Calculated properties

When an ordered monolayer of the thiol C4H10S (R-SH → RS* + ½ H2, R = butyl) on (0001) face of bare rhenium (1-molecule cell, 5.08 molecules/nm²) is calculated with rev-vdW-DF2 (remark: this kind of calculation missed its lab check; such tilts were far too large), the chain tilt angle from the surface normal is 7 degrees. When an ordered monolayer of the sulfonic acid C8H18O3S (R-SO3H → RSO3* + ½ H2, R = octyl) on (111) face of bare silver (1-molecule cell, 4.63 molecules/nm²) is calculated with rev-vdW-DF2 (remark: this kind of calculation missed its lab check; such tilts were far too large), the chain tilt angle from the surface normal is 38 degrees. We ran rev-vdW-DF2 on an ordered monolayer of the carboxylic acid C19H38O2 (R-COOH → RCOO* + ½ H2, R = octadecyl) on clean β-Mo2N-structure W2N(001), tetragonal phase (1-molecule cell, 5.46 molecules/nm²) (remark: this kind of calculation missed its lab check; such tilts were far too large) and found that its chain tilt angle from the surface normal is 23 degrees. We ran rev-vdW-DF2 on an ordered monolayer of the phosphonic acid C10H6F17O3P (R-PO(OH)2 → RPO3H* + ½ H2, R = 1H,1H,2H,2H-perfluorodecyl) on (111) face of bare copper (1-molecule cell, 2.6 molecules/nm²) (remark: this kind of calculation missed its lab check; such tilts were far too large) and found that its chain tilt angle from the surface normal is 40 degrees. When an ordered monolayer of the phosphonic acid C6H2F5O3P (R-PO(OH)2 → RPO3H* + ½ H2, R = pentafluorophenyl) on (111) face of bare iridium (1-molecule cell, 2.62 molecules/nm²) is calculated with rev-vdW-DF2 (remark: this kind of calculation missed its lab check; such tilts were far too large), the chain tilt angle from the surface normal is 19 degrees. We ran rev-vdW-DF2 on an ordered monolayer of the sulfonic acid C8H18O3S (R-SO3H → RSO3* + H*, R = octyl, H* on a surface anion) on uncoated wurtzite-phase ZnO (10-10) (1-molecule cell, 2.98 molecules/nm²) (remark: this kind of calculation missed its lab check; such tilts were far too large) and found that its chain tilt angle from the surface normal is 54 degrees.